rev-vdW-DF2 run on AlI_ads on molybdenum (111) finished: shortest Al–Mo bond length between adsorbate and surface = 2.63 angstrom, shortest I–Mo bond length between adsorbate and surface = 2.79 angstrom, r(Al–I) within the adsorbate = 2.83 angstrom